First-principles data

Calculations on hexagonal SSeV (P-6m2) with PBE+D3(BJ) yield an enthalpy of formation of -0.83 eV/atom.